| crystal | space group | case | theory | remark | result |
|---|---|---|---|---|---|
| Rb5Cl4I | C2/m, #12 | - | r2SCAN | doubtful | directionally averaged hole effective mass (harmonic mean) 1.999 m0 |
| Al2InSc4N7 | Cm, #8 | neutral vacancy on the scandium sublattice (V_Sc) (site 4 of 4), 42-atom supercell | WC | - | calculated largest eigenvalue gap in the neighborhood of the Fermi level 1.143 eV; calculated energy of the lowest unoccupied state relative to the highest occupied state 0.000 eV |
| Zr5In3 | Cmmm | - | r2SCAN+SOC | - | N(E) within ~0.4 eV of EF 0.899 states/eV per atom |
| Au4Ag2Pt9 | P-1, #2 | - | EAM (force field) | - | VRH shear modulus G 42.82 GPa; aggregate Young's modulus Y (VRH) 120.3 GPa; highest zone-center phonon frequency of the computed cell 171.8 cm-1; mixing enthalpy with respect to R-3m Pt3Au2 and R-3m Pt3Ag2 -8.255 meV atom⁻¹; ν_VRH 0.404; isotropic aggregate VP 3.691 km s⁻¹ |
| Mg3Ga | - | (111) film, about 12 Å thick, with Sn for the outermost Ga | MVS | doubtful: the run may have ended in a false, metastable or unconverged electronic or spin state | WF 3.59 eV |
| Ag2NaAsO4 | I-42m, #121 | (100)-oriented surface, 7.4 Å thin film | HSE06 | - | calculated Eg 1.93 eV |
| CrAg2O2 | P-3m1, #164 | (10-10)-oriented surface, 10.1 Å thin film | r2SCAN | - | WF 4.56 eV |
| CV2 | Pbcn, #60 | (001)-oriented surface, 10.0 Å thin film | r2SCAN+D3(BJ) | - | surface energy σ 3.86 J m-2 |
| Au2Cs4AsSb | Amm2, #38 | germanium replacing antimony (Ge_Sb), 1 out of 4 | r2SCAN | - | net spin magnetisation per cell 1 Bohr magnetons; largest single-site spin moment (m_max) 0.223 Bohr magnetons |
| Al2GaTi3 | C2/m, #12 | (100)-oriented surface, 12.6 Å thin film | PBEsol | - | surface energy σ 2.28 J m-2 |
| W5As4 | I4/m, #87 | (110)-oriented surface, 6.8 Å thin film | HISS | - | WF 4.17 eV |
| stannite copper cadmium tin selenide | - | sodium replacing tin (Na_Sn), 1 out of 4 | r2SCAN | - | unit cell dimension a 5.834 angstrom; lattice parameter c 11.58 angstrom; avg. dopant–NN distance (4 neighbors) 2.716 angstrom; relative change in volume per atom 0.172 % |
| FeBaSi3 | I4mm, #107 | (100)-oriented surface, 6.4 Å thin film | HSE06 | - | N(E) within ~0.2 eV of EF 0.228 states/eV per atom; spin polarization around the Fermi energy 42.59 %; largest single-site spin moment (m_max) 2.832 Bohr magnetons |
| PtPdSi2 | Pmc21 | (010) surface, 18.0 Å film | r2SCAN | - | ⟨dNN⟩ 2.407 angstrom; slab thickness between the outermost nuclei 16.87 angstrom; shortest interatomic contact 2.370 angstrom |
| Pd2CaSb | Pnma, #62 | lanthanum replacing calcium (La_Ca), 1 out of 8 | PBEsol | - | substitution energy E_sub -0.52 eV |
| ScHfIr2 | P4/mmm | Fe substituting for Ir, 1 in 16 | HSE06 | - | N(E) within ~0.4 eV of EF 0.259 states/eV per atom |
| LiCaAs | Pnma | (001) surface, 11.8 Å film | HSE06 | - | ⟨dNN⟩ 2.682 angstrom; slab thickness between the outermost nuclei 10.58 angstrom; shortest interatomic contact 2.535 angstrom |
| BiZr6Sb | Pm-3, #200 | neutral antisite bismuth on the antimony sublattice (Bi_Sb), 32-atom supercell, elemental reference states | r2SCAN | - | energy of formation 0.80 eV |
| Ga12TiY3 | P4/mmm, #123 | - | SCAN+rVV10 | - | N(E) within ~0.4 eV of EF 0.397 states/eV per atom |
| CsGeSbBr6 | P312 | (11-20) surface, 10.8 Å film | PET-MAD-S 1.6 (machine-learned potential) | - | surface energy σ 0.13 J m-2 |
| Cr2NiB2 | Immm | - | r2SCAN | - | N(E) within ~0.4 eV of EF 0.581 states/eV per atom |
| Al3GaP2Sb2 | Amm2, #38 | lead replacing gallium (Pb_Ga), 1 out of 4 | PBEsol | - | substitution energy E_sub 1.29 eV |
| NbCrSr2O6 | C2/m, #12 | fluorine replacing oxygen (F_O) (5-fold site), 1 out of 18 | PBEsol+DMFT | not the ground state | largest screened d-shell local moment in the paramagnetic phase 2.818 Bohr magnetons; largest instantaneous d-electron local moment 2.986 Bohr magnetons |
| AlMnScS4 | Imma, #74 | neutral antisite scandium on the manganese sublattice (Sc_Mn), 28-atom supercell | AM05 | doubtful: the moment doesn't fit the electron count, so bands are partly filled on this k-mesh | net spin magnetisation per cell 4.801 Bohr magnetons; largest single-site spin moment (m_max) 4.198 Bohr magnetons |